Simulation summary

1. SiTeS (space group P21/c), temperature: 600, bands: hse06, doping: 19: r²SCAN's bands fitted to HSE06's (with spin-orbit coupling) band gap Eg used in the calculation (HSE06 including spin–orbit interaction, overlap counted as negative) 2.76 eV
2. BiSb3Te6 (space group R3m), temperature: 900, bands: hse06, doping: 19: r²SCAN's bands fitted to HSE06's (with spin-orbit coupling) band gap Eg used in the calculation (HSE06 including spin–orbit interaction, overlap counted as negative) 0.12 eV